Calculated properties

crystal	symmetry	case	functional	remark	result	experimental value
*NCCN → *CCN + *N over Rh(111)	-	-	RPBE//rev-vdW-DF2	-	forward barrier Ea,fwd, referenced to the adsorbed reactant 0.78 eV	-
hydroxylated monoclinic HfO2(-111), with 2.3 terminal OH and 2.3 bridging OH per nm²	-	reaction O-H* + Ta(NtBu)(NEt2)3 → O-Ta(NtBu)(NEt2)2* + HNEt2 (first ligand exchange), 1.31 nm² cell	transition-state theory on HSE06-D3(BJ)//r2SCAN+rVV10	r2SCAN+rVV10 missed its lab check on barriers; the products lie above the transition state	log10[k(100 °C)/s⁻¹], starting from the adsorbed state 9.5; log10[k(200 °C)/s⁻¹], starting from the adsorbed state 10.0; log10[k(300 °C)/s⁻¹], starting from the adsorbed state 10.4; log10[k(400 °C)/s⁻¹], starting from the adsorbed state 10.7	-
gaseous SiOF(OH)	-	name: fluoro(hydroxo)oxosilicon	ωB97X-D3(BJ)	-	Hirshfeld atomic charge of Si 0.70 e; Hirshfeld charge of the monatomic O ligand on the Si center -0.48 e; Hirshfeld atomic charge of F -0.16 e; Hirshfeld (stockholder) charge of coordinated OH -0.07 e	-
Ge(100)-(2×1) with each dimer carrying OH on one atom and H on the other, OH always on the same side of the row	-	reaction O-H* + SiH3(NiPr2) → O-SiH3* + HNiPr2 (first ligand exchange), 1.28 nm² cell	rev-vdW-DF2//r2SCAN+rVV10	not checked against measurements; includes a rearrangement after desorption; the by-product is still bonded	desorption energy E_des (gaseous product) -0.15 eV	-
Ti substitution for Si at the (110) TB in MnP-type NiSi	-	one solute atom per 0.68 nm²	PBEsol	not checked against measurements; the fracture surfaces are metastable	Rice-Wang embrittlement energy per solute atom, signed negative for embrittlers and positive for cohesion enhancers, solute at its lowest-energy site on either fracture surface 0.25 eV	-
intermediate in the aqueous cleavage of the Ge-H bond of Ge(SiH3)2F-H (a cluster model of SiGe) by HF	-	3 further explicit waters, etchant at 1 mol/L, associative path; at this point: adduct	B3LYP-D4/C-PCM	-	Ge(central)–H(leaving) bond length 1.539 Å	-
vacuum-separated Hf0.5Zr0.5O2 (111) slab containing 2 cation planes and constructed from the non-centrosymmetric orthorhombic structure (space group Pca2_1)	-	polar axis c, Hf and Zr in alternate planes, bare	r2SCAN+rVV10	not checked against measurements	bulk energy difference ΔE, parent phase minus monoclinic (P21/c) phase 38.7 meV per cation; vacuum level of the positively polarized surface relative to the negatively polarized surface -0.76 eV	-
InGaZnO4 in the amorphous phase	-	Ga atom (with a share of the trapped electrons; neighbours O at 1.92, 1.96 and 1.97 Å; nearest metal Zn at 2.46 Å; 2.87 Å from the defect) at an O vacancy holding one H (charge -1; as H on metal; the missing O was bonded to 1 In, 2 Ga and 1 Zn; nearest metals Zn at 1.8 Å, Ga at 2.2 Å, Ga at 2.4 Å, In at 2.5 Å and Ga at 2.9 Å)	r2SCAN ΔSCF	not checked against measurements; a learned potential made the glass; it may ionize in a larger cell; metals trap two of the electrons, and in HSE06 such forms are almost never as stable as charge +1; includes a lasting rearrangement of the glass; without the cell's charged background, about 0.2 eV higher per unit of positive charge	ΔBE(Ga 2p) relative to the Ga mean in the defect-free film -0.29 eV	-
Si DB backed by three C atoms near the 4H-SiC(0001)/Al2O3 interface	-	0.8 Å into the 4H-SiC from interface 1, the Si face, (0001), of 4H-SiC against Al2O3, total charge 0, reaction: Si• + HF → Si-F + H	HISS	one path at one site in one model; a route with other bond changes is lower; not checked against measurements	forward activation energy 1.10 eV; reverse barrier 0.84 eV	-
MoF3	R-3c	-	optB88-vdW//rev-vdW-DF2	has imaginary modes; open d shells are described poorly without a U; only collinear orders in a small cell were searched	total magnetic moment per formula unit 0.00 μB; maximum local magnetic moment 2.37 μB	ordered moment 3 μB (distorted ReO3 type, for Mo)
Ba-alloyed RP Sr3Ti2O7 (1 Sr → Ba per 2 f.u.)	-	stress-free, space group Cmmm, the ideal Ruddlesden-Popper cell's axes a ≤ b	PBEsol	not checked against measurements	lattice parameter a 3.906 Å; lattice parameter b 3.906 Å; unit cell parameter c 20.304 Å; formula unit volume Vfu 154.92 Å3; average M–X–M angle between connected octahedra 178.9 degrees	-
lanthanum replacing hafnium paired with a vacancy of oxygen at the 180-degree domain wall on (010) in polar orthorhombic (Pca21) Hf0.5Zr0.5O2	-	with the tetragonal pattern kept and the polar layers in register, cations ordered in planes that alternate along c, charge +1, defect at (0, 0, 0) and (-0.25, -0.25, 0.25) of the non-polar parent's cell, 3-fold O site, one defect per 53 Å² of wall, wall moving with oxygen staying in its cation tetrahedron	r2SCAN on r2SCAN+rVV10 geometries	not checked against measurements	Eb of the pristine domain wall (same wall area) 0.158 eV	-
interstitial oxygen in amorphous indium gallium oxide (In:Ga = 3:1)	-	at a site where it rests at charge 0 as a peroxide ion, with O bonded to In at 2.11 Å, In at 2.13 Å, and O bonded to In at 2.12 Å, Ga at 2.14 Å	HSE06 (relaxed in HSE06)	a learned potential made the glass; not checked against measurements, and a related check on crystals missed; the RPA puts such levels lower in energy; one site in one model; includes a lasting rearrangement of the glass	transition level ε(0/−2) measured down from the CBM 0.66 eV	-
an adlayer of CH on Co(0001)	-	0.85 nm² cell	RPBE//rev-vdW-DF2	not checked against measurements	average formation energy per adsorbate at a coverage of 1.2 nm⁻², relative to gas-phase CH4 and H2 1.51 eV; average formation energy per adsorbate at a coverage of 4.7 nm⁻², relative to gas-phase CH4 and H2 1.49 eV; average formation energy per adsorbate at a coverage of 7.1 nm⁻², relative to gas-phase CH4 and H2 1.49 eV; average formation energy per adsorbate at a coverage of 10.6 nm⁻², relative to gas-phase CH4 and H2 1.59 eV; average formation energy per adsorbate at a coverage of 14.1 nm⁻², relative to gas-phase CH4 and H2 1.73 eV; average formation energy per adsorbate at a coverage of 16.5 nm⁻², relative to gas-phase CH4 and H2 1.88 eV	-
GaAs	F-43m	under a constant hydrostatic pressure of 4 GPa, in tension along [111], other stresses relaxed, stress and strain counted from the hydrostatic state	r2SCAN	-	transverse strain ε⊥ orthogonal to [1-10] and the load under an applied tensile strain of 15% -2.0 %; transverse strain ε⊥ orthogonal to [1-10] and the load under an applied tensile strain of 17.5% -2.0 %; transverse strain ε⊥ orthogonal to [1-10] and the load under an applied tensile strain of 20% -2.0 %; transverse strain ε⊥ orthogonal to [1-10] and the load under an applied tensile strain of 22.5% -1.9 %	-
baddeleyite (ZrO2)	-	C interstitial, charge +3, spin 1/2, about C1 symmetry, nucleus: Zr with 7 O at 2.03 to 2.25 Å and 1 C at 2.65 Å, 2.65 Å from the atom with the most spin	DD-PBE0 on HSE06 geometries	this charge is never the stable one; the isotropic part is numerically unsure by about 3 MHz; the isotropic part lacks core polarization	⁹¹Zr isotropic hyperfine coupling constant -9.94 MHz	-